Simulation summary

When aqueous Ge–H oxidation of germanium, modeled as a GeH2(GeH3)-H cluster, with H2SO5 as the oxidant (1 mol dm⁻³ preassociated etchant, 3 further water molecules treated explicitly, oxidation in one elementary step) is calculated with B3LYP-D4/C-PCM (remark: this method missed its lab check; B3LYP-D4 and ωB97M-V disagree, so the saddle may be misplaced; ωB97M-V's barriers for Ge and SiGe are far above those from measured etch rates), the increase in Gibbs energy at 25 °C across the pair of points setting the barrier in ωB97M-V is 86.8 kJ mol⁻¹. We ran B3LYP-D4/C-PCM on the aqueous cleavage of the Si-Ge bond of SiH2(GeH3)-GeH3 (a cluster model of SiGe) by NH2O⁻ (3 further explicit waters, etchant at 1 mol/L, associative path) (remark: this method missed its lab check; ωB97M-V's barriers for Ge and SiGe are far above those from measured etch rates) and found that its increase in Gibbs energy at 25 °C across the pair of points setting the barrier in ωB97M-V is 57.6 kJ mol⁻¹. We ran B3LYP-D4/C-PCM on the aqueous oxidation of the Si-P bond of SiH2(OH)-PH2 (a cluster model of phosphorus-doped silicon) by H2O2 with HF (microsolvated by 3 additional waters, 1 M etchant with its components preassociated, oxidation via a stepwise route) (remark: this method missed its lab check) and found that its increase in Gibbs energy at 25 °C across the pair of points setting the barrier in ωB97M-V is 75.8 kJ mol⁻¹. When Si-Si bond cleavage in Si(SiH3)F2-SiH3 (a cluster model of silicon) by OH⁻ in aqueous solution (no further explicit solvent waters, etchant at 1 M, associative pathway) is calculated with B3LYP-D4/C-PCM (remark: this method missed its lab check; with so few waters the barrier may be far off), the increase in Gibbs energy at 25 °C across the pair of points setting the barrier in ωB97M-V is 45.4 kJ mol⁻¹.